## HfZr3C4 in Pm-3m, neutral Zr-on-Hf antisite, 32-atom cell, from the pure elements
rSCAN results
remark: doubtful: it includes the strain energy of another functional's geometry
defect formation energy: 0.19 eV

## SnGe3Si3 in Imm2, neutral Sn vacancy (next to 2 Ge and 2 Si), 28-atom cell, from the pure elements
WC results
remark: doubtful: it includes the strain energy of another functional's geometry
defect formation energy: 2.82 eV

## KCuNb2O6 in R32, neutral Cu vacancy, 40-atom cell, from the pure elements
MACE-MPA-0 (machine-learned potential) results
defect formation energy: -1.20 eV

## Ga2AlAsSb2 in P3m1, neutral aluminum-on-arsenic antisite, vs. pure elements, 24 atoms/cell
LDA results
remark: doubtful: it includes the strain energy of another functional's geometry
defect formation energy: 1.98 eV

## TiSn3O8 in Cmmm, neutral hydrogen interstitial, vs. pure elements, 24 atoms/cell
PBEsol results
defect formation energy: 0.41 eV

## Cd4Te3Se in R3m, neutral missing tellurium atom, (111) biaxial strain ε = -3%, 32-atom cell, relative to the pure elements
LDA results
remark: doubtful
defect formation energy: 1.80 eV

## BiSbS3 in P-1, neutral lithium interstitial, vs. pure elements, 30 atoms/cell
PBE+D3(BJ) results
defect formation energy: -1.21 eV

## CdZnO2 in P-4m2, neutral zinc-on-cadmium antisite, vs. pure elements, 32 atoms/cell
LDA results
defect formation energy: -0.96 eV

## HfZr3 in P-6m2, neutral missing zirconium atom (next to 12 Zr), supercell of 36 atoms, under zirconium-rich conditions
PBEsol results
defect formation energy: 2.11 eV

## AgAuO in Cmme, neutral gold-on-silver antisite, vs. pure elements, 24 atoms/cell
RPBE results
remark: doubtful: it includes the strain energy of another functional's geometry
defect formation energy: 0.46 eV

## A15 Mo3Ge in Pm-3n, neutral Ge vacancy, 32-atom cell, Mo-rich
AM05 results
remark: doubtful: it includes the strain energy of another functional's geometry
defect formation energy: 2.27 eV

## NbSe2 in P63/mmc, neutral Se vacancy, 24-atom cell, Nb-rich
PBE+D3(BJ) results
defect formation energy: 1.30 eV

## antifluorite Mg2Sn in Fm-3m, neutral Mg interstitial, 24-atom cell, Sn-rich
SCAN results
remark: doubtful
defect formation energy: 1.05 eV

## LaB4C2 in P4/mmm, neutral La vacancy, 28-atom cell, from the pure elements
LDA results
defect formation energy: 1.82 eV

## PdSe in P-3m1, neutral Pd-on-Se antisite, 36-atom cell, Pd-rich
PBE results
remark: doubtful: it includes the strain energy of another functional's geometry
defect formation energy: 0.68 eV

## Li3Sb (trilithium antimonide) in Fm-3m, neutral missing lithium atom (next to 8 Li), supercell of 64 atoms, under lithium-rich conditions
MACE-MPA-0 (machine-learned potential) results
defect formation energy: 0.43 eV

## SrCaAsI in Pmm2, neutral missing strontium atom, vs. pure elements, 32 atoms/cell
PET-MAD-S 1.6+D3(BJ) (machine-learned potential) results
defect formation energy: 3.04 eV

## ZrTe5 (zirconium pentatelluride), neutral missing tellurium atom (next to 1 Te and 2 Zr) in a sheet, supercell of 36 atoms, under zirconium-rich conditions
MACE-MPA-0 (machine-learned potential) results
defect formation energy: 0.18 eV

## TaWS3Te in P3m1, neutral tungsten-on-sulfur antisite (site 2 of 3), vs. pure elements, 24 atoms/cell
rev-vdW-DF2 results
defect formation energy: 4.41 eV

## Co3NiSi8 in I4/mmm, neutral silicon-on-cobalt antisite (site 2 of 2), vs. pure elements, 24 atoms/cell
r²SCAN results
remark: doubtful: it includes the strain energy of another functional's geometry
defect formation energy: 2.95 eV

## Mg2GeO4 (magnesium orthogermanate) in Fd-3m, neutral missing germanium atom, vs. pure elements, 28 atoms/cell
PBEsol results
remark: doubtful: the cell, or its vacuum, may be too small for this result
defect formation energy: 12.46 eV

## Ge4S2SeTe in Pm, neutral missing germanium atom (site 1 of 4), vs. pure elements, 32 atoms/cell
LDA results
remark: doubtful: it includes the strain energy of another functional's geometry
defect formation energy: 1.30 eV

## GaAl2PAs2 in P3m1, neutral gallium-on-aluminum antisite (next to 1 As and 3 P), vs. pure elements, 24 atoms/cell
PET-MAD-S 1.6 (machine-learned potential) results
defect formation energy: 0.42 eV

## Ru4GeSi3 in R3, neutral Ru-on-Ge antisite, 32-atom cell, from the pure elements
r²SCAN results
defect formation energy: 2.25 eV

## delta-Pd2Al3, neutral missing aluminum atom (11-fold site), supercell of 30 atoms, under palladium-rich conditions
LDA results
remark: doubtful: it includes the strain energy of another functional's geometry
defect formation energy: 1.36 eV

## ZnSiN2 (zinc silicon nitride) in R3m, neutral missing nitrogen atom (next to 1 Si), vs. pure elements, 28 atoms/cell
PBEsol results
defect formation energy: 1.86 eV

## Ga3Al2PAs4 in Cm, neutral O interstitial, 30-atom cell, from the pure elements
r²SCAN results
defect formation energy: -2.34 eV

## GeSi7 in Amm2, neutral H interstitial, 32-atom cell, Si-rich
PBEsol results
defect formation energy: 1.32 eV

## Mg4GeSiO8 in P3m1, neutral missing oxygen atom (site 3 of 4), vs. pure elements, 28 atoms/cell
LDA results
remark: doubtful: it includes the strain energy of another functional's geometry
defect formation energy: 4.62 eV

## Zn5S3Se2 in Cm, neutral missing sulfur atom (site 2 of 3), vs. pure elements, 30 atoms/cell
PET-OMAD-S (machine-learned potential) results
defect formation energy: 3.74 eV

## HfSiC2 in R3m, neutral Hf vacancy, 28-atom cell, from the pure elements
PBEsol results
defect formation energy: 7.31 eV

## AlAs (aluminium arsenide), neutral aluminum-on-arsenic antisite, supercell of 32 atoms, under aluminum-rich conditions
optB88-vdW results
remark: doubtful: it includes the strain energy of another functional's geometry
defect formation energy: 2.51 eV